## clean (100) surface of germanium with p(2×2) ordering of buckled dimers, surface Ge atom (bonded to 3 Ge, and to Zr of the adsorbate; 0.3 Å below the adsorbate-free surface's top heavy atom) beside the adsorbed product of the step Zr(NMe2)4 → Zr(NMe2)3* + NMe2*, adsorbate coverage of 0.78 per nm²
r²SCAN+rVV10 results
remark: the product may have lower forms
shortest bond length Ge-Ge: 2.46 Å
longest bond length Ge-Ge: 2.53 Å
bond length Ge-Zr (to the adsorbate): 2.72 Å

## bare Si0.5Ge0.5(100), with buckled dimers (p(2×2)), surface Ge atom (bonded to 2 Ge and Si, and to W of the adsorbate; 0.5 Å below the adsorbate-free surface's top heavy atom) beside reacted WF6 (split into F5W (on Ge and Si) and F (on Si)), coverage 0.82 per nm²
r²SCAN+rVV10 results
remark: one random arrangement of the alloy; other products may be lower
shortest bond length Ge-Ge: 2.43 Å
longest bond length Ge-Ge: 2.51 Å
bond length Ge-Si: 2.46 Å
bond length Ge-W (to the adsorbate): 2.59 Å